Simulation summary

crystal & space group & case & theory & remark & result \\
\hline
densified glassy SiO2 & - & one Kr atom & transition-state theory on rev-vdW-DF2 on r²SCAN+rVV10 geometries & not checked against measurements; the glass is a bond-switching model; uncertain by an order of magnitude or more; a real film may be far more permeable & log10 P (P in mol m⁻¹ s⁻¹ Pa⁻¹, dilute gas, 25 °C, median of 5 cells) -66.0; log10 P (P in mol m⁻¹ s⁻¹ Pa⁻¹, dilute gas, 200 °C, median of 5 cells) -47.0; log10 P (P in mol m⁻¹ s⁻¹ Pa⁻¹, dilute gas, 400 °C, median of 5 cells) -37.4; log10 P (P in mol m⁻¹ s⁻¹ Pa⁻¹, dilute gas, 900 °C, median of 5 cells) -27.6 \\
defect complex of N_O and H near the interface of amorphous Al2O3 on amorphous InGaZnO4 & - & 2.5 Å into the amorphous InGaZnO4 from interface 1 & HISS & one site in one model; a metastable level in HSE06; the glass itself may hold the carrier; the passivant doesn't stay bonded at the defect; includes a wider rearrangement of the stack; its depth differs with its charge; the same calculation in HSE06 missed its lab check & ε(+4/+3) − E_VBM, a-InGaZnO4 2.83 eV \\
dissociative electron attachment to gas-phase ScI2(OH) forming OH⁻ and ScI2 & - & - & ωB97M-V//ωB97X-D3(BJ) & not checked against measurements; unsure, as CCSD(T) disagrees & thermochemical threshold Eth(0 K) 3.60 eV \\
isolated slab with 8 metal-atom layers built from bulk P21/c HfO2 in the (-111) orientation & - & in-plane lattice relaxed, with areas as cut, bare & LDA on r²SCAN+rVV10 geometries & not checked against measurements & surface formation energy (mean of both faces) 1.32 J/m2; relative energy ΔE referenced to monoclinic P21/c bulk 225.1 meV per cation; absolute vacuum-level difference between the two surfaces 0.00 eV \\
H-terminated Si(001)-(2×1) except at the reaction site & - & reaction SiHCl3(g) → SiHCl2* + Cl* (dissociative adsorption; SiHCl2 goes to the P atom and Cl to the Si atom) at the two atoms of one dimer (bare Si and bare P), 2.36 nm² cell & HSE06-D3(BJ)//r²SCAN+rVV10 with a ωB97M-V cluster correction & r2SCAN+rVV10 missed its lab check on barriers; the saddle covers only part of the step & Ea from the adsorbed state 0.68 eV; ETS relative to separated reactants 0.19 eV; overall activation energy, largest rise from any state to a later one 0.68 eV \\
monoclinic (P21/c) ZrO2 with Sc on 6.25% of the cation sites and compensating vacancies on 1.56% of the O sites & - & clamped to the polar phase's (001) plane at -2% biaxial strain, in its own lowest orientation, one quasi-random Zr30Sc2O63 cell & r²SCAN+rVV10 & - & Sc effective coordination number 6.2; d_mean(Sc), bond length 2.109 Å; Zr effective coordination number 6.6; d_mean(Zr), bond length 2.120 Å; O effective coordination number 3.4; d_mean(O), bond length 2.119 Å \\
the reaction SiH2OC(CH3)(CHC(CH3)(O))* → acac* + SiH2* on Mo(321) & - & acac: acetylacetonate & rev-vdW-DF2 & - & d(O–Si) at the transition state for the bond being cleaved 2.12 Å; modulus of the imaginary harmonic frequency of the transition structure on a rigid slab 70 cm-1; q_ads(TS), net Bader charge -1.62 e; E_ZPE(TS) − E_ZPE(IS) -0.01 eV \\
gaseous AlMe2(NCMe) & - & name: (acetonitrile)dimethylaluminium & ωB97M-V//ωB97X-D3(BJ) & not checked against measurements & ionization energy (adiabatic) 4.97 eV \\
SiO adsorbate on NbSi2(10-12), Si-terminated & - & - & rev-vdW-DF2 & - & change in zero-point energy upon adsorption 0.04 eV; q_ads (Bader) -1.00 e; adsorbate-induced work function change, one adsorbate per 1.53 nm² -0.03 eV; highest adsorbate normal-mode frequency (harmonic approximation) 553 cm-1 \\
CoSi & P2_13, cubic & fluorine hopping between interstitial positions, at the highest saddle for diffusion in three dimensions, F next to 2 Si and 2 Co & DFT-r2SCAN & rough, from a coarse k-mesh & relaxation volume 15.2 Å^3 \\
non-crystalline Al2SiO5 & - & reaction Si-O + H2O → Si-OH + H-O of one molecule with one Si-O bond, at one 1.61 Å bond picked for a low transition state, with the attacked Si bonded to 4 O, and the leaving O to 1 Si and 1 Al at an angle of 122° to the bond & r²SCAN+rVV10 & not checked against measurements; a learned potential made the glass; other bonds change too; the search is unsure in glasses with a metal & energy of the molecular precursor state relative to the gas-phase molecule plus the empty glass -0.77 eV \\
AlN(10-10) with each surface Al terminated by one F and each surface N by one H & - & etch step *AlF + *NH + HCl(g) → *AlF-Cl + *NH-H (HCl splitting its H-Cl bond over AlF and NH), 0.93 nm² cell & transition-state theory on r²SCAN+rVV10 & not checked against measurements & log₁₀[r(1 Torr, 25 °C)/s⁻¹] for reaction from the gas phase (r per free site) -28.3; log₁₀[r(1 Torr, 250 °C)/s⁻¹] for reaction from the gas phase (r per free site) -15.3; log₁₀[r(1 Torr, 600 °C)/s⁻¹] for reaction from the gas phase (r per free site) -8.3; log10 of the rate constant in s⁻¹ for passage from the adsorbed state through the TS at 25 °C -25.7; log10 of the rate constant in s⁻¹ for passage from the adsorbed state through the TS at 250 °C -10.0; log10 of the rate constant in s⁻¹ for passage from the adsorbed state through the TS at 600 °C -1.6 \\
a shorted capacitor of polar (Pca21) Hf0.5Zr0.5O2 (111) between Pt(111) electrodes & - & 6 cation planes thick, ordered alloy, fcc Pt strained to fit the film, abrupt single-domain model, polarization counted from cubic fluorite & PBEsol on r²SCAN+rVV10 geometries & the same calculation in r2SCAN+rVV10 missed its lab check; an electrode reconstructed; includes any change in the interface's bonding & electron barrier change ΔΦn upon polarization switching (away from the electrode minus toward it) -0.01 eV \\
aqueous conversion of [CoF(OH)(H2O)4]⁺ (octahedral, singlet) to [CoF(OH)(H2O)4]⁺ (octahedral, quintet) & - & - & PBE0-D3(BJ)/SMD//B3LYP-D4 with no outer waters & not checked against measurements & standard ΔG at 25 °C -35.5 kJ mol⁻¹ \\
ordinary Ge–Ge bond in the vicinity of the Ge(001)/GeO2 interface & - & 1.1 Å into the Ge from interface 1, total charge 0, reaction: Ge-Ge + H2 → Ge-H + H-Ge & r²SCAN+rVV10 & one path at one site in one model; not checked against measurements & backward barrier 1.48 eV \\
bare NiSi(010), in the setting Pnma, whose b is the shortest axis & - & surface Si atom (bonded to 4 Ni and Si, and to C of the adsorbate; level with the adsorbate-free surface's top heavy atom; one of 2 alike) beside reacted hexafluorobutadiene (split into C4F5 (on Ni and Si) and F (on Si)), coverage 0.89 per nm² & r²SCAN on r²SCAN+rVV10 geometries & the thin slab distorts; the surface is metastable, as it has a lower form; other products may be lower & ground-state partial charge on Si from Bader analysis 0.95 e; Bader atomic charge q(Si) in the core-hole final state, hole charge counted -0.01 e \\
non-crystalline Ta2O5 with 4.7 surface OH groups per square nanometer & - & reaction [C6H5N]H* + MoO2Cl2 → [C6H5N]MoOCl2(OH)* at a full inhibitor layer of aniline (bound by aniline + OH* → C6H6N* + H2O; 3.9 per nm²), 1.27 nm² cell, gas at 10 Pa & transition-state theory on HSE06-D3(BJ)//r²SCAN+rVV10 & not checked against measurements; one patch of a glass that a learned potential made; the slab has a lower form; with estimated vibrations & Arrhenius activation energy referenced to the adsorbed state at 400 °C 1.22 eV; log10 k_fwd (k_fwd in s⁻¹, adsorbed reactant) at 400 °C 1.7; log10 of the back-reaction rate constant in s⁻¹ at 400 °C 11.2; lg(rf / s⁻¹) per site, reverse reaction excluded, T = 400 °C -6.6 \\
PbAu5K3 & Imma, orthorhombic & r2SCAN structure, axes a < c < b & LAK & - & ballistic conductance per unit area across the (111) plane 0.215 ×10¹⁵ S/m² \\
Na single atom on pristine 1H-phase MoSe2 monolayer, free-standing & - & - & HSE06+rVV10 on r²SCAN+rVV10 geometries & not checked against measurements & penetration barrier through the sheet from the landing site 5.53 eV \\
monoclinic Ga2O3 & - & oxygen-site sulfur, threefold (two octahedral Ga neighbors) O site, neutral, 1e20 defects/cm³, axes b < c < a & HSE06 (partly with r²SCAN force constants) + T-matrix and Boltzmann transport & the same calculation in r2SCAN missed its lab check & a-axis phonon thermal conductivity at 300 K 11.7 W/m·K; b-axis lattice thermal conductivity κ_lat at 300 K 18.1 W/m·K; κ_lat normal to the ab plane at 300 K 15.7 W/m·K \\
parallel bilayer of CdI2-type CaCl2 on InSe in AbbA CaB stacking & - & sites lettered from the bottom, anions in capitals, strained to a common lattice & DFT (LDA) & not checked against measurements & vacuum-aligned VBM (upper-side vacuum) -6.078 eV; EC − E_vac,top -4.423 eV \\
cubic Sc2O3 & Ia-3, cubic & oxygen-site vacancy, charge 0, atom: O with 4 Sc at 2.10 to 2.14 Å, 2.7 Å from the defect & HSE06 ΔSCF on r²SCAN geometries & such values missed their lab check & O 1s core-level shift relative to the perfect crystal -0.03 eV \\
Sn single atom on pristine 1H-phase MoS2 monolayer, free-standing & - & - & rev-vdW-DF2 on r²SCAN+rVV10 geometries & not checked against measurements; assumes that the spin changes freely & penetration barrier through the sheet from the landing site 6.20 eV \\
N-doped amorphous In-Ga-O (one N_O, In:Ga = 1:2) & - & mean over sites & DFT-HSE06 & a learned potential made the glass; not checked against measurements, and a related check on crystals missed; the RPA puts such levels lower in energy & trap depth Ec − Et (+/-) 1.05 eV \\